First-principles data

AlN (P63mc), ordered alloy with Y on 1 of 4 Al sites, wurtzite structure, neutral Al3YN4 cell of symmetry P3m1, Y fills whole (0001) planes, in tension along [0001], other stresses relaxed
functional: r²SCAN
separation of the yttrium–nitrogen neighbours most extended by the load at 12.5% applied tensile strain: 2.696 Å
separation of the yttrium–nitrogen neighbours most extended by the load at 15% applied tensile strain: 2.890 Å
separation of the yttrium–nitrogen neighbours most extended by the load at 16.2% applied tensile strain: 3.024 Å
separation of the yttrium–nitrogen neighbours most extended by the load at 17.5% applied tensile strain: 3.352 Å